initially bare monoclinic HfO2(-111), then modified (O replaced by 2 F: 5.3 per nm²), recoil ejection of HfF from the surface, kick along the outward normal to the group HfF as a whole, which has 3 Hf-O and 4 Hf-F bonds to the surface and whose Hf lies 1.86 Å below the highest atom, 1.31 nm² cell at 0 K, one trajectory after a recoil of 20.54 eV; r2SCAN molecular dynamics (remark: may be off, as the trajectory didn't conserve energy well); rise of the HfF (at 13.13 fs): 0.580 Å; rise of the HfF (at 23.66 fs): 1.03 Å; rise of the HfF (at 37.04 fs): 1.55 Å; rise of the HfF (at 51.36 fs): 2.04 Å; rise of the HfF (at 68.49 fs): 2.53 Å; rise of the HfF (at 88.5 fs): 3.02 Å